First-principles data

ScGa₃Se₄Te₂ (C2) / rev-vdW-DF2 (remark: doubtful: the cell and its end members may not have kept one structure) / energy of mixing from Sc2Se2Te and Ga2Se2Te in the Immm structure: 55.05 meV/atom